First-principles data

compound	space group	system	functional	remark	result
rhombohedral NiTeO2	#166	neutral Te on the Ni site, supercell size: 32 atoms	r2SCAN meta-GGA	doubtful	total spin magnetic moment of the cell 1.913 μB
ScInGaN3	P3m1	neutral Ga vacancy (site 1 of 2), 36-atom cell	DFT (PBEsol)	-	total spin magnetic moment of the cell 3 μB; largest on-site spin moment 0.566 μB